Na3LuF6 [R3]
functional: r2SCAN
bulk modulus: 46 GPa